Simulation summary

Task: estimate the GGA-PBEsol result for La4InTe3 in I4/mmm (remark: without LO-TO splitting).
Answer: ω_max(Γ) 150 cm⁻¹

Q: What does r²SCAN give for the TaVW4 (110) surface in P4/mmm (film thickness 8.9 Å)?
A: The mean nearest-neighbor separation is 2.648 Å, the height difference between the highest and lowest nuclei in the film is 6.755 Å and the minimum nearest-neighbour distance is 2.594 Å.

Q: What does HSEsol give for the Sr2In2O5 (100) surface in C2/m (film thickness 14.4 Å)?
A: The calculated direct band gap is 3.180 eV.

Q: What does HSE give for the (101) surface of Ti4TaAl5 in P4/mmm (8.3 Å film) (remark: doubtful: it includes the strain energy of another functional's geometry)?
A: The specific surface energy is 2.25 J m⁻².

Q: What does TASK give for La on the W site in WAl5 in P6322 (doped with 12.5% lanthanum)?
A: The N(E) within ~0.4 eV of E_F is 0.255 states/eV per atom.

Q: What does r²SCAN give for a neutral Sn-on-Se antisite (next to 3 Ca, 1 Mn and 2 Sn) in Ca2MnSnSe4 in P2/m (32-atom cell)?
A: The mean radial shift ⟨Δr⟩ of the defect's first neighbours (negative if inward) is 0.055 Å and the maximum host-atom displacement is 0.137 Å.

Q: What does PET-MAD-S 1.6 (machine-learned potential) give for ordered AgGaTe0.5Se1.5 in Fmm2?
A: The transverse acoustic velocity v_T in polycrystalline form is 1.713 km s⁻¹ and the Debye characteristic temperature from elastic data is 193.2 K.

Q: What does HSE give for Mg on the Li site in ordered K0.5Li0.5CuBr2 in I222 (sublattice concentration 1/4) (remark: doubtful: it includes the strain energy of another functional's geometry)?
A: The ΔE_sub is 2.49 eV.

Q: What does BEEF-vdW give for Pt on the vanadium site in vanadium ditelluride in P-3m1 (sublattice concentration 1/9) (remark: doubtful: it includes the strain energy of another functional's geometry)?
A: The ΔE_sub is -0.33 eV.

Q: What does SCAN+rVV10 give for Ti3Nb2Al2C3 in R3m?
A: The N(E) within ~0.4 eV of E_F is 0.327 states/eV per atom.

Task: estimate the DFT-LDA result for a neutral N-on-C antisite in PbC2N2S2 in C2/c (28-atom simulation cell).
Answer: M_tot per cell 1 μB and max. atomic spin moment m_s 0.480 μB

Q: What does GGA-PBEsol give for the (001) surface of Nb2Ru in I4/mmm (9.6 Å film)?
A: The specific surface energy is 3.30 J m⁻².

Q: What does HSE give for C substituting for N (site 4 of 4) in Ta3W4N7 in P-6m2 (4.76% C)?
A: The N(E) within ~0.4 eV of E_F is 0.326 states/eV per atom.

Q: What does vdW-DF3-opt2 give for Bi on the Cd site in ordered Cd0.25Hg0.5Zn0.25S in P3m1 (sublattice concentration 1/4) (remark: doubtful: it includes the strain energy of another functional's geometry)?
A: The ΔE_sub is 1.86 eV.

Q: What does r2SCAN+D3(BJ) give for a two-dimensional crystal of HfSSe in Cm (N = 2 layers)?
A: The cleavage energy E_cl is 0.35 J m⁻².

Task: estimate the WC result for ordered Ba0.5Sr0.5 in I41/amd.
Answer: E_f -0.03 eV per atom